Calculated properties

Within the Wannier-Mott model (on r2SCAN's masses and permittivity), orthorhombic PdK2Te2 (Immm) is found to have a Wannier exciton Bohr radius a_X of 7.2 Å and a Wannier-Mott exciton binding energy of 0.155 eV.
Within r2SCAN+rVV10, orthorhombic HgSrNa2Sb2 (Pmc21) is found to have a calculated density of 5.52 g cm⁻³ and a cohesive energy per atom of 2.47 eV/atom.